First-principles data

crystal; space group; system; theory; result
CoSi2; Fm-3m; free-standing 3.07 nm thick (111) film, 30 atomic layers, both faces Si-terminated and cut 0.77 Å above the next Co layer, with 8.2 F atoms/nm² adsorbed in an ordered layer on the top face; r2SCAN; "relaxed interlayer spacing d_1,2 (layers numbered from the top) 0.745 Å; relaxed interlayer spacing d_2,3 (layers numbered from the top) 0.530 Å; relaxed interlayer spacing d_3,4 (layers numbered from the top) 1.695 Å"
Ta; Im-3m; free-standing 1.17 nm thick (110) film, slab of 5 atomic layers, ordered N adlayer (6.5 atoms/nm²) on the top surface; r2SCAN; "relaxed interlayer spacing d_1,2 (layers numbered from the top) 2.361 Å; relaxed interlayer spacing d_2,3 (layers numbered from the top) 2.318 Å; relaxed interlayer spacing d_3,4 (layers numbered from the top) 2.346 Å"
Al3Sc; Pm-3m; free-standing 0.61 nm thick (100) film, 3 atomic layers, both faces Al-terminated, with 6 Cl atoms/nm² adsorbed in an ordered layer on the top face; r2SCAN; "relaxed interlayer spacing d_1,2 (layers numbered from the top) 1.971 Å; relaxed interlayer spacing d_2,3 (layers numbered from the top) 2.049 Å"
TiSi2; Fddd; free-standing 0.64 nm thick (001) film, 3-atomic-layer slab with an ordered overlayer of 5.1 O atoms per nm² adsorbed on its upper surface, axes chosen so that a < b < c; r2SCAN; "relaxed interlayer spacing d_1,2 (layers numbered from the top) 2.192 Å; relaxed interlayer spacing d_2,3 (layers numbered from the top) 2.141 Å"